DFT results

When the (110) surface of Y₂CaSe₄ (Imma) (thickness t = 11.6 Å) is calculated with DFT-LDA (remark: doubtful: it includes the strain energy of another functional's geometry), the surface energy γ is 0.6 J/m².
We ran r²SCAN+SOC on the (10-10) surface of Au₃Sr (R-3m) (thickness t = 12.1 Å) (remark: doubtful: it includes the strain energy of another functional's geometry) and found that its surface energy γ is 0.8 J/m².
When the (110) surface of WHfO₄ (I4₁md) (thickness t = 7.2 Å) is calculated with r²SCAN+D3(BJ)-ATM, the surface energy γ is 1.5 J/m².
When the (11-20) surface of SnAu₂Sb (R-3m) (thickness t = 6.1 Å) is calculated with PET-OMAD-S (machine-learned potential), the surface energy γ is 0.6 J/m².
When the (010) surface of WSi₂C₃ (Imm2) (thickness t = 4.8 Å) is calculated with DFT (PBEsol), the surface energy γ is 1.6 J/m².
When the (001) surface of orthorhombic NiYO₃ (thickness t = 7.7 Å) is calculated with HSE06 hybrid DFT (remark: doubtful: it includes the strain energy of another functional's geometry), the surface energy γ is 1.2 J/m².
We ran r²SCAN+SOC on the (100) surface of TiTa8 (I4/mmm) (14.7 Å film) (remark: doubtful: it includes the strain energy of another functional's geometry) and found that its surface energy γ is 2.7 J/m².
When the (110) surface of HgMgTe₂ (I-42d) (thickness t = 11.4 Å) is calculated with N12, the surface energy γ is 0.2 J/m².
When the (110) surface of Cu2HfS3 (C2/m) (3.6 Å film) is calculated with DFT (PBEsol), the surface energy γ is 0.5 J/m².
We ran r2SCAN meta-GGA on the (110) surface of ZnAg₂F₅ (Cmcm) (thickness t = 8.0 Å) and found that its surface energy γ is 0.3 J/m².
When the (11-20) surface of ReSc₆O₁₂ (R-3) (thickness t = 9.2 Å) is calculated with SevenNet-0 (machine-learned potential), the surface energy γ is 1.0 J/m².
We ran SevenNet-0 (machine-learned potential) on the (11-20) surface of La₂SbSe (R-3m) (thickness t = 11.1 Å) and found that its surface energy γ is 0.8 J/m².
We ran DFT (PBEsol) on the (11-20) surface of SrNiCuSi (P-6m2) (10.1 Å film) and found that its surface energy γ is 1.3 J/m².
We ran DFT (PBEsol) on the (100) surface of Fe5Ga (Cmmm) (3.9 Å film) and found that its surface energy γ is 2.5 J/m².
We ran HSE06 hybrid DFT on the (10-10) surface of CoRu₅ (R32) (thickness t = 6.6 Å) (remark: doubtful: it includes the strain energy of another functional's geometry) and found that its surface energy γ is 2.3 J/m².
When the (010) surface of Mo₂Si₃Ge (Amm2) (thickness t = 6.8 Å) is calculated with MACE-MPA-0 (machine-learned potential), the surface energy γ is 1.9 J/m².